Simulation summary

compound  case  functional  remark  result
one F atom on free-standing monolayer h-BN with a Stone-Wales defect  the relaxed defect's two sides differ, and one is called the upper  transition-state theory on rev-vdW-DF2 on r2SCAN+rVV10 geometries  not checked against measurements; bonds of the sheet break open; the atom heals the defect; rough, by a factor of ten or more; no tunnelling  decadic log of the permeation rate constant (s⁻¹) from the landing site, approach from above, 25 °C -46.1; decadic log of the permeation rate constant (s⁻¹) from the landing site, approach from above, 400 °C -13.5
one S atom on free-standing monolayer H-phase WSe$_2$ with the closest cross-face pair of Se vacancies  -  transition-state theory on rev-vdW-DF2 on r2SCAN+rVV10 geometries  not checked against measurements; bonds of the sheet break open; only between two bound sites, not for getting free; assumes that the spin changes freely; leaving the opening costs more; rough, by a factor of ten or more; no tunnelling  lg(k$_{cross}$/s⁻¹) for the barrier through the sheet (from the landing site, 25 °C) -26.1; lg(k$_{cross}$/s⁻¹) for the barrier through the sheet (from the landing site, 400 °C) -4.5
one P atom on free-standing monolayer H-phase WSe$_2$ with the closest cross-face pair of Se vacancies  -  transition-state theory on r2SCAN+rVV10  not checked against measurements; bonds of the sheet break open; only between two bound sites, not for getting free; leaving the opening costs more; rough, by a factor of ten or more; no tunnelling  lg(k$_{cross}$/s⁻¹) for the barrier through the sheet (from the landing site, 25 °C) -8.3; log10 ν₀ for crossing through the sheet from the landing site, 25 °C (ν₀ in s⁻¹) 12.8; lg(k$_{cross}$/s⁻¹) for the barrier through the sheet (from the landing site, 400 °C) 3.5; log10 ν₀ for crossing through the sheet from the landing site, 400 °C (ν₀ in s⁻¹) 12.9
one Ar atom on free-standing monolayer H-phase MoS$_2$ with the closest cross-face pair of S vacancies  -  transition-state theory on rev-vdW-DF2 on r2SCAN+rVV10 geometries  not checked against measurements; bonds of the sheet break open; new bonds form within the sheet; rough, by a factor of ten or more; no tunnelling  log10 of the through-sheet barrier-crossing rate (s⁻¹ per pore, from the gas phase at 1 bar, 25 °C) -98.6; log10 of the through-sheet barrier-crossing rate (s⁻¹ per pore, from the gas phase at 1 bar, 400 °C) -40.4